DFT results

compound & case & theory & remark & ΔE$_{TS}$ relative to the clean surface (gas-phase reference for both) [eV] \\
\hline
reaction Rh(acac)(cod)* → Rh(cod)* + acac* on Rh(211) precovered with 5.6 CH3 per nm² & 1.78 nm² cell, acac: acetylacetonate, cod: 1,5-cyclooctadiene & optB88-vdW//rev-vdW-DF2 & the same calculation in rev-vdW-DF2 missed its lab check on clean surfaces' barriers; the barrier may be too high, as the path starts above the reactants' lowest state; the clean surface was searched harder than the layer; DFT didn't follow the whole path & 2.34 \\